Crystal & System & Method & Remark & ¹⁷O ⟨abs(C_Q)⟩ (mean over 8 quenched cells) [MHz] & Lowest per-sample mean magnitude of the ¹⁷O nuclear quadrupole coupling constant C_Q across 8 quenched samples [MHz] & Highest per-sample mean magnitude of the ¹⁷O nuclear quadrupole coupling constant C_Q across 8 quenched samples [MHz] & Scatter (1σ) of the mean size of the quadrupole coupling C_Q of ¹⁷O (over 8 quenched samples) [MHz] & Mean size of the quadrupole coupling C_Q of ⁶⁷Zn (mean over 8 quenched samples) [MHz] & Mean size of the quadrupole coupling C_Q of ⁶⁷Zn (lowest of 8 quenched samples) [MHz] \\
\hline
InGaZnO$_4$ (amorphous, low density, 5.53 g/cm³) & without defects & r2SCAN & such values missed their lab check; a learned potential made the glass & 3.87 & 3.72 & 4.01 & 0.13 & 23.7 & 21.3 \\